First-principles data

Within HSE06 hybrid DFT, S on the Cl site in orthorhombic SmSeO₃Cl [#62] (remark: further charges may be stable; 4f levels left out) is found to have a charge-state transition level (2+/+) referenced to the VBM of 1.73 eV, a charge-state transition level (2+/+) under the CBM of 4.31 eV, a charge-state transition level (+/0) referenced to the VBM of 2.06 eV, a charge-state transition level (+/0) under the CBM of 3.98 eV, a charge-state transition level (0/−) referenced to the VBM of 2.67 eV and a charge-state transition level (0/−) under the CBM of 3.37 eV.

Within DD-RSH-CAM, Mg on the Hf site in monoclinic HfO₂ (remark: further charges may be stable) is found to have a charge-state transition level (2+/+) referenced to the VBM of 0.72 eV, a charge-state transition level (2+/+) under the CBM of 6.15 eV, a charge-state transition level (+/0) referenced to the VBM of 1.61 eV, a charge-state transition level (+/0) under the CBM of 5.26 eV, a charge-state transition level (0/2−) referenced to the VBM of 2.00 eV and a charge-state transition level (0/2−) under the CBM of 4.87 eV.

Cl on the O site in triclinic C₄H₁₂CaO₁₀ [#2] (site multiplicity 2, Wyckoff letter i, coordinates 0.3, 0.14, 0.4) was studied in r2SCAN+rVV10 with HSE06 band edges, where its charge-state transition level (+/−) referenced to the VBM equals 3.16 eV and its charge-state transition level (+/−) under the CBM equals 2.97 eV.

Within HSE06 hybrid DFT, a vacant Ga site in orthorhombic Ir₂Ga₄In₁₂O₁₅ [#34] (Wyckoff position 4c at (0.22, 0.75, 0.49)) (remark: further charges may be stable; By its imaginary polar vibration the perfect crystal would distort at 0 K, and these numbers are for the undistorted form) is found to have a charge-state transition level (−/3−) referenced to the VBM of 0.50 eV and a charge-state transition level (−/3−) under the CBM of 1.89 eV.

Within r2SCAN+rVV10 with HSE06 band edges, Li on the Mg site in tetragonal ordered Mg₀.₅Cd₀.₅GeAs₂ [#82] is found to have a charge-state transition level (0/−) referenced to the VBM of 0.02 eV and a charge-state transition level (0/−) under the CBM of 1.09 eV.

La on Pb's site in rock-salt PbSe [Fm-3m] was studied in HSE06 hybrid DFT (remark: further charges may be stable), where its charge-state transition level (+/0) referenced to the VBM equals 0.72 eV and its charge-state transition level (+/0) under the CBM equals 0.00 eV.

A H interstitial in orthorhombic CaB₄S₇ [#31] was studied in DD-RSH-CAM, where its charge-state transition level (+/−) referenced to the VBM equals 2.06 eV and its charge-state transition level (+/−) under the CBM equals 2.12 eV.

Within HSE06 hybrid DFT, a Cd-on-Te antisite defect in tetragonal ordered Mg₀.₂Cd₀.₈Te [#119] (Wyckoff position 2c at (0, 0.5, 0.25)) is found to have a charge-state transition level (2+/+) referenced to the VBM of 1.15 eV, a charge-state transition level (2+/+) under the CBM of 0.71 eV, a charge-state transition level (+/0) referenced to the VBM of 1.17 eV, a charge-state transition level (+/0) under the CBM of 0.69 eV, a charge-state transition level (0/−) referenced to the VBM of 1.73 eV and a charge-state transition level (0/−) under the CBM of 0.13 eV.

Within r2SCAN with HSE06 band edges, N on O's site in BaNdGaO4 [P212121] (site 4a at 0.16 0.75 0.47) (remark: 4f levels left out) is found to have a charge-state transition level (3+/2+) referenced to the VBM of 0.82 eV, a charge-state transition level (3+/2+) under the CBM of 4.66 eV, a charge-state transition level (0/−) referenced to the VBM of 2.21 eV and a charge-state transition level (0/−) under the CBM of 3.26 eV.

Within r2SCAN with HSE06 band edges, Be on the B site in tetragonal B₂CS [#122] is found to have a charge-state transition level (0/−) referenced to the VBM of 0.07 eV and a charge-state transition level (0/−) under the CBM of 2.15 eV.

Within HSE06 hybrid DFT, N on Se's site next to Nb on W's site in 2H-WSe2 [P63/mmc] is found to have a charge-state transition level (0/−) referenced to the VBM of 0.36 eV, a charge-state transition level (0/−) under the CBM of 1.09 eV, a charge-state transition level (−/2−) referenced to the VBM of 0.84 eV and a charge-state transition level (−/2−) under the CBM of 0.60 eV.

F on the O site in monoclinic NdB₃O₆ [#15] (Wyck. 8f, x/a = 0.2, y/b = 0.41, z/c = 0.5) was studied in HSE06 hybrid DFT (remark: 4f levels left out), where its charge-state transition level (+/−) referenced to the VBM equals 5.04 eV and its charge-state transition level (+/−) under the CBM equals 2.35 eV.

Within r2SCAN meta-GGA, the complex formed by Sc on the Zr site and Si on the Zr site in monoclinic ZrO₂ (remark: some electrons of Sc_Zr–Si_Zr(-2) may be the host's own) is found to have a charge-state transition level (−/2−) referenced to the VBM of 4.03 eV.

Within HSE06 hybrid DFT, an O interstitial in orthorhombic BaGeOF₄ [#57] is found to have a charge-state transition level (2+/+) referenced to the VBM of 0.15 eV, a charge-state transition level (2+/+) under the CBM of 6.13 eV, a charge-state transition level (+/0) referenced to the VBM of 1.27 eV, a charge-state transition level (+/0) under the CBM of 5.01 eV, a charge-state transition level (0/2−) referenced to the VBM of 3.65 eV and a charge-state transition level (0/2−) under the CBM of 2.63 eV.

Within HSE06 hybrid DFT, a Cu interstitial in cubic Ag₇PS₆ [#198] is found to have a charge-state transition level (+/0) referenced to the VBM of 1.95 eV and a charge-state transition level (+/0) under the CBM of 0.01 eV.

The complex formed by Si on the Al site and Zn on the Al site in wurtzite AlN was studied in PBE0, where its charge-state transition level (+/0) referenced to the VBM equals 0.79 eV.

Li on the Mg site in tetragonal MgCu₂GeTe₄ [#121] was studied in r2SCAN+rVV10 with HSE06 band edges, where its charge-state transition level (0/−) referenced to the VBM equals 0.05 eV and its charge-state transition level (0/−) under the CBM equals 0.83 eV.

Li on the Sr site in orthorhombic Bi₂Sr₂O₇ [#74] (on the 4a site, fractional coordinates 0, 0, 0) was studied in HSE06 hybrid DFT (remark: further charges may be stable), where its charge-state transition level (+/−) referenced to the VBM equals 0.85 eV and its charge-state transition level (+/−) under the CBM equals 0.82 eV.

An Ag-on-Ga antisite defect in tetragonal GaAgSiSe₄ [#82] was studied in HSE06 hybrid DFT (remark: further charges may be stable), where its charge-state transition level (−/2−) referenced to the VBM equals 1.11 eV and its charge-state transition level (−/2−) under the CBM equals 1.53 eV.

C on the As site in CuPt-ordered InAs₀.₅P₀.₅ was studied in HSE06 hybrid DFT, where its charge-state transition level (0/−) referenced to the VBM equals 0.02 eV and its charge-state transition level (0/−) under the CBM equals 0.81 eV.

A vacant Cl site in monoclinic DyNa₃Cl₆ [#14] (Wyck. 4e, frac. coords [0.25, 0.69, 0.42]) was studied in HSE06 hybrid DFT (remark: 4f levels left out), where its charge-state transition level (+/0) referenced to the VBM equals 5.37 eV, its charge-state transition level (+/0) under the CBM equals 1.39 eV, its charge-state transition level (0/−) referenced to the VBM equals 5.71 eV and its charge-state transition level (0/−) under the CBM equals 1.05 eV.

Within HSE06 hybrid DFT, an O interstitial in orthorhombic Mg₂GeO₄ [#62] is found to have a charge-state transition level (2+/+) referenced to the VBM of 0.19 eV, a charge-state transition level (2+/+) under the CBM of 5.28 eV, a charge-state transition level (+/0) referenced to the VBM of 1.13 eV, a charge-state transition level (+/0) under the CBM of 4.35 eV, a charge-state transition level (0/2−) referenced to the VBM of 3.82 eV and a charge-state transition level (0/2−) under the CBM of 1.65 eV.

The complex formed by C on the N site and Mg on the Si site in β-Si₃N₄ [#176] was studied in HSE06 hybrid DFT (remark: C_N–Mg_Si can rearrange into a lower defect), where its charge-state transition level (2+/+) referenced to the VBM equals 0.29 eV, its charge-state transition level (2+/+) under the CBM equals 5.48 eV, its charge-state transition level (+/0) referenced to the VBM equals 0.61 eV, its charge-state transition level (+/0) under the CBM equals 5.16 eV, its charge-state transition level (0/−) referenced to the VBM equals 1.59 eV and its charge-state transition level (0/−) under the CBM equals 4.18 eV.

Within r2SCAN+rVV10 with HSE06 band edges, a vacant Se site in monoclinic As₂Se₃ (Wyck. 4e, frac. coords [0.13, 0.62, 0.6]) (remark: further charges may be stable) is found to have a charge-state transition level (2+/0) referenced to the VBM of 0.22 eV, a charge-state transition level (2+/0) under the CBM of 1.78 eV, a charge-state transition level (0/−) referenced to the VBM of 1.69 eV and a charge-state transition level (0/−) under the CBM of 0.31 eV.